With a mean-field microkinetic model on RPBE//rev-vdW-DF2 (worse than guessing on published processes), we obtain for thermal ALD of Ru on Ru(10-15) from Ru(C6H6)(chd), then NH3 (doses: 10 Pa for 2 s then 100 Pa for 10 s, with 5 s purges, chd: 1,3-cyclohexadiene) (remark: this model missed its lab check; every site acts as a step edge in the model; the precursor already loosens a ligand as it lands; the model has no sink for the precursor's carbon, so any that stays limits growth; self-limited growth; not yet steady) a net Ru growth per cycle at 200 °C of 0.59 atoms/nm².